DFT results

## underdense amorphous InGaZnO4 of density 5.53 g/cm³, O atom (bonded to 3 In and 1 Zn at 2.15 to 2.29 Å), quenched structure 1, no defects
r2SCAN results
remark: such values missed their lab check; a learned potential made the glass
oxygen-17 quadrupolar coupling C_Q: -1.29 MHz
quadrupolar asymmetry parameter ηQ: 0.82